{"formula": "rock-salt BaTe", "sg": "Fm-3m", "case": "+2% biaxial strain in the (110) plane", "xc": "DFT-PBEsol", "Poisson's ratio (Voigt–Reuss–Hill average)": 0.252, "aggregate compressional wave velocity VP [km s⁻¹]": 3.170, "polycrystalline transverse sound velocity [km s⁻¹]": 1.825, "ΘD (elastic) [K]": 172.2}
{"formula": "rock-salt ScAs", "case": "biaxially strained by +2.4% in the (001) plane, cell otherwise fixed", "xc": "MACE-MPA-0 (machine-learned potential)", "min. optical phonon freq. at Γ (imag. as negative) [cm^-1]": 185.6}
{"formula": "SrIn4", "sg": "I4/mmm", "xc": "PET-OMAD-S (machine-learned potential)", "atomic volume [Å³ per atom]": 28.5}
{"formula": "zinc-blende InP", "sg": "F-43m", "case": "at 3 GPa", "xc": "vdW-DF-cx", "computed energy gap [eV]": 0.83, "observed": "InP (F-43m) at ambient pressure: band gap = 1.34 eV (298 K)"}